amorphous indium-gallium oxide (1:5 In:Ga), In atom (with a share of the trapped electrons; neighbours O at 2.11, 2.15, 2.17 and 2.32 Å; nearest metal Ga at 2.62 Å; 2.23 Å from the defect) at an O vacancy (charge 0; the missing O was bonded to 2 In and 2 Ga; nearest metals Ga at 1.0 Å, Ga at 2.2 Å, In at 2.2 Å, In at 2.8 Å and Ga at 3.2 Å); r2SCAN (remark: a learned potential made the glass); additional s electron count in the atom's sphere compared with its defect-free value 0.12
amorphous indium-zinc oxide (1:2 In:Zn), Zn atom (with a share of the trapped electrons; neighbours O at 2.09, 2.10 and 2.12 Å; nearest metal Zn at 2.61 Å; 1.65 Å from the defect) at an O vacancy holding one H (charge -1; as H on metal; the missing O was bonded to 4 Zn; nearest metals Zn at 1.6 Å, Zn at 1.6 Å, Zn at 1.8 Å, Zn at 2.1 Å and Zn at 3.3 Å); r2SCAN (remark: a learned potential made the glass; it may ionize in a larger cell; metals trap two of the electrons, and in HSE06 such forms are almost never as stable as charge +1); additional s electron count in the atom's sphere compared with its defect-free value 0.05
amorphous 2:1:2 indium-gallium-zinc oxide, In atom (with a share of the trapped electrons; neighbours O at 2.21, 2.22, 2.34 and 2.64 Å; nearest metal Ga at 3.09 Å; 1.89 Å from the defect) at an O vacancy (charge 0; the missing O was bonded to 2 In and 1 Zn; nearest metals In at 1.9 Å, Zn at 2.3 Å, Zn at 2.6 Å, In at 2.7 Å and Zn at 3.2 Å); r2SCAN (remark: a learned potential made the glass; it may ionize in a larger cell); additional s electron count in the atom's sphere compared with its defect-free value 0.26
amorphous gallium-zinc oxide (1:2 Ga:Zn), Zn atom (with a share of the trapped electrons; neighbours O at 1.90, 1.97 and 2.20 Å; nearest metal Zn at 2.37 Å; 2.38 Å from the defect) at interstitial H (charge -1; as a hydroxyl; nearest metals Zn at 2.4 Å, Zn at 2.4 Å, Ga at 2.5 Å, Zn at 2.9 Å and Zn at 3.1 Å); r2SCAN (remark: a learned potential made the glass; metals trap two of the electrons, and in HSE06 such forms are almost never as stable as charge +1; includes a lasting rearrangement of the glass); additional s electron count in the atom's sphere compared with its defect-free value 0.06
amorphous indium-gallium oxide (2:1 In:Ga), In atom (with a share of the trapped electrons; neighbours O at 2.12, 2.19, 2.26, 2.45 and 2.65 Å; nearest metal Ga at 2.79 Å; 1.64 Å from the defect) at an O vacancy (charge 0; the missing O was bonded to 2 In and 1 Ga; nearest metals In at 1.6 Å, Ga at 1.7 Å, In at 2.6 Å, In at 3.3 Å and In at 3.6 Å); r2SCAN (remark: a learned potential made the glass); additional s electron count in the atom's sphere compared with its defect-free value 0.10
amorphous Ga2O3, Ga atom (with a share of the trapped electrons; neighbours O at 1.90, 1.93 and 1.96 Å; nearest metal Ga at 2.43 Å; 1.86 Å from the defect) at an O vacancy holding one H (charge -1; as H on metal; the missing O was bonded to 3 Ga; nearest metals Ga at 1.9 Å, Ga at 1.9 Å, Ga at 2.0 Å, Ga at 2.6 Å and Ga at 3.2 Å); r2SCAN (remark: a learned potential made the glass; metals trap two of the electrons); additional s electron count in the atom's sphere compared with its defect-free value 0.14
amorphous gallium-zinc oxide (5:1 Ga:Zn), Ga atom (with a share of the trapped electrons; neighbours O at 1.90, 1.94 and 1.95 Å; H at 2.07 Å; nearest metal Ga at 2.57 Å; 1.61 Å from the defect) at an O vacancy holding one H (charge -1; as H on metal; the missing O was bonded to 3 Ga; nearest metals Ga at 1.6 Å, Ga at 1.7 Å, Ga at 2.2 Å, Ga at 3.2 Å and Ga at 3.3 Å); r2SCAN (remark: a learned potential made the glass; metals trap two of the electrons); additional s electron count in the atom's sphere compared with its defect-free value 0.09
amorphous In-Ga-Zn oxide (In:Ga:Zn = 1:4:1), Ga atom (with a share of the trapped electrons; neighbours O at 1.85, 1.86 and 1.89 Å; nearest metal In at 2.53 Å; 3.61 Å from the defect) at interstitial H (charge -1; as a hydroxyl; nearest metals Ga at 2.5 Å, Ga at 2.7 Å, In at 2.7 Å, In at 2.7 Å and Zn at 2.8 Å); r2SCAN (remark: a learned potential made the glass; metals trap two of the electrons, and in HSE06 such forms are almost never as stable as charge +1; includes a lasting rearrangement of the glass); additional s electron count in the atom's sphere compared with its defect-free value 0.07
amorphous 2:3:1 indium-gallium-zinc oxide, In atom (with a share of the trapped electrons; neighbours O at 2.05, 2.16, 2.27 and 2.29 Å; nearest metal Ga at 2.57 Å; 3.15 Å from the defect) at interstitial H (charge -1; as a hydroxyl; nearest metals Ga at 2.3 Å, Zn at 2.5 Å, Zn at 2.8 Å, Ga at 2.9 Å and In at 2.9 Å); r2SCAN (remark: a learned potential made the glass; it may ionize in a larger cell; metals trap two of the electrons, and in HSE06 such forms are almost never as stable as charge +1); additional s electron count in the atom's sphere compared with its defect-free value 0.17